DFT results

rhombohedral Ca$_2$N (No. 166), P = 3 GPa; WC; DOS within ~0.2 eV of E$_F$ 0.314 states/eV per atom; Fermi velocity averaged over the Fermi surface 4.347 10⁵ m/s
tetragonal TiCoIr$_2$ (No. 99); PW91; DOS within ~0.2 eV of E$_F$ 1.073 states/eV per atom; Fermi velocity averaged over the Fermi surface 2.363 10⁵ m/s
tetragonal TaNb$_2$ (No. 139); r2SCAN; DOS within ~0.2 eV of E$_F$ 1.335 states/eV per atom; Fermi velocity averaged over the Fermi surface 5.053 10⁵ m/s; Hill shear modulus 43.03 GPa; modulus of elasticity (Hill average) 119.8 GPa; C11 268.1 GPa; C12 138.2 GPa
NaCl-type LaS; PBEsol; DOS within ~0.2 eV of E$_F$ 0.549 states/eV per atom; Fermi velocity averaged over the Fermi surface 7.191 10⁵ m/s; ħω_p (directional average) 5.866 eV; orientationally averaged ρλ figure of merit 10.96 10⁻¹⁶ Ω m²